Crystal  Symmetry  Functional  Absorption of a small sphere in water (400 to 700 nm) [μm²/μm³]  Absorption of a small sphere in water (700 to 1350 nm) [μm²/μm³]
LaRh₂Zn₂B  P4/mmm, No. 123  r²SCAN  16  6.5
InBi₄  C2/m, No. 12  r2SCAN+rVV10  11  1.9
BaSi  Cmcm, No. 63  r²SCAN  12  4.8
Ta₆S  C2/c, No. 15  r²SCAN  11  3.8
BaCa₂Al  P4mm, No. 99  r²SCAN  42  6.2
La₂Au₃Sn₆  I4mm, No. 107  r²SCAN  15  4.7
ZrTaAs  Pnma, No. 62  r²SCAN  13  4.8
Au₁₄ZnSn  P4/mmm, No. 123  r²SCAN  27  1.7
Hf₄C₂AsTe  P6̄m2, No. 187  r²SCAN  18  5.4
La₈As₃Se₄S  R3̄m, No. 166  r2SCAN+rVV10  10  27
MoSi2-type Hf2Cu  I4/mmm  r²SCAN  12  5.2
Mg₃In₄Bi₅  C2/m, No. 12  r2SCAN+rVV10  11  3.5
La₂Pd₃PtGa₄  P4̄m2, No. 115  r²SCAN  28  5.2
Y₄PdGe₃  Pmm2, No. 25  r²SCAN  17  6.6
Mg₄Ni₃Rh  R3̄m, No. 166  r²SCAN  25  4.5
HfNb5  Cmmm  r²SCAN  15  3.6